Compound & Symmetry & Method & Energy of mixing from CsH and RbH in the Fm-3m structure [meV/atom] \\
\hline
tetragonal CsRbH$_{2}$ & P4/mmm & WC & 10.98 \\